| formula | case | functional | remark | shortest hydrogen bond donated by surface O-H groups, H···N distance [angstrom] | maximum change in Si–N bond length upon adsorption [angstrom] | maximum change in C–N bond length upon adsorption [angstrom] | maximum change in Si–C bond length upon adsorption [angstrom] |
|---|---|---|---|---|---|---|---|
| SiMe2(NMe2)2 adsorbed on amorphous SiO2 with 2.1 OSiMe3 and 2.1 OH per nm² | not dissociated, surface concentration 0.69E14 cm-2 | r2SCAN+rVV10 | one small patch, and a learned potential made the glass; the surface is metastable, as it has a lower form | 1.57 | 0.071 | 0.025 | -0.016 |